bond scission of adsorbed C2H6 that gives C2H5* and H* on rhodium (100) by r²SCAN+rVV10//rev-vdW-DF2 (remark: not checked against measurements) => reaction energy with each species adsorbed separately -0.24 eV